r2SCAN+rVV10 run on Ni2Cu2In5Bi (space group P3m1) finished: formation energy = -0.02 eV per atom